Computed values

1. β-phase Si₃N₄(0001) with 6.0 NH₂ and 6.0 NH per square nanometre and OH adsorbed on it, molecular adsorption, coverage 0.67 nm⁻²: RPBE-D3//r2SCAN+rVV10 (remark: not checked against measurements; a self-trapped state could be lower; the gap nearly closes, so it's sensitive to the cell and method) adsorption energy (negative if bound) -1.16 eV
2. RhCl(PF3)2 adsorbed on Rh(111): r2SCAN+rVV10//rev-vdW-DF2 (remark: the same calculation in rev-vdW-DF2 missed its lab check; the slab's lower magnetic state isn't used) adsorption energy (negative if bound) -3.86 eV, formation energy (against Rh(s), HCl(g), HF(g), PH3(g) and H2(g)) -7.01 eV
3. TiCl₄ adsorbate on hydroxylated monoclinic HfO₂(1̄11) with surface densities of 2.3 nm⁻² terminal OH, 2.3 nm⁻² bridging OH and 2.3 nm⁻² H₂O, molecular adsorption, coverage 0.76 nm⁻²: RPBE-D3//r2SCAN+rVV10 (remark: not checked against measurements; partly dissociated, with a bond stretched by over 18%; a bond of the surface opens) adsorption energy (negative if bound) -1.80 eV
4. MoI3 adsorbed on Mo(321): optB88-vdW//rev-vdW-DF2 (remark: the same calculation in rev-vdW-DF2 missed its lab check; a bond is so stretched that an adsorbate may be little more than its pieces; some starts fell apart, so it may be short-lived) adsorption energy (negative if bound) -8.11 eV, formation energy (against Mo(s), HI(g) and H2(g)) -7.53 eV